## neutral complex [ZnF2(H2O)4] in water, octahedral, spin multiplicity 1
B3LYP-D4/C-PCM with no outer waters results
maximum harmonic vibrational wavenumber: 3836 cm-1

## neutral complex [CrF2(H2O)3] in water, square pyramidal, quintet
B3LYP-D4/C-PCM with no outer waters results
maximum harmonic vibrational wavenumber: 3841 cm-1